{"compound": "OH-terminated α-cristobalite SiO2(101) bearing 4.9 single Si–OH groups per square nanometer", "system": "C atom (in C8H20MoN3; bonded to 3 H and C; one of 6 alike) of the adsorbed product of the step O-Mo(NtBu)2(NMe2)* + NH3 → O-Mo(NtBu)2(NH2)* + HNMe2 (earlier: Mo(NtBu)2(NMe2)2 binds at O-H and loses NMe2 as HNMe2), adsorbed at an areal density of 0.61/nm²", "method": "HSE06 ΔSCF on r2SCAN+rVV10 geometries", "remark": "its lab check passed, but had no case like this; the product may have lower forms", "C 1s BE (vs. E_vac of the adsorbate-free surface, one-point calibration to experiment) [eV]": 290.22}